At the CCSD(T)//ωB97X-D3(BJ) level, cleavage of the TeO2F–F bond in gas-phase TeO2F2 (remark: not checked against measurements) shows a bond dissociation energy at 0 K of 3.70 eV.

At the rev-vdW-DF2 level, the reaction RhCp(CO)2(g) + 17/6 H2(g) → Rh(s) + 2/3 CpH(g) + 2 CO(g) + 5/3 CH4(g) (remark: this method missed its lab check, putting depositions too far uphill) shows an electronic reaction energy of -0.65 eV, a reaction free energy with each gas at 1 bar (200 °C) of -0.87 eV, a reaction free energy with each gas at 1 bar (300 °C) of -0.98 eV and a reaction free energy with each gas at 1 bar (400 °C) of -1.07 eV.

At the ωB97M-V//ωB97X-D3(BJ) level, the gas-phase dissociative ionization e⁻ + CH3CF=CH2 → CH2=CF + CH3⁺ + 2 e⁻ (parent molecule: 2-fluoropropene) shows a thermochemical threshold energy at 0 K of 14.33 eV.

According to LAK on r²SCAN geometries, an O atom (bonded to 2 In and 2 Zn; 3.69 Å from the defect) at an O vacancy (charge 0; the missing O was bonded to 3 In and 1 Zn; nearest metals Zn at 1.6 Å, In at 2.0 Å, In at 2.3 Å, In at 2.5 Å and Zn at 3.0 Å) in non-crystalline InGaZnO4 (remark: such values missed their lab check; a learned potential made the glass) has a quadrupole coupling C_Q of ¹⁷O of -2.86 MHz.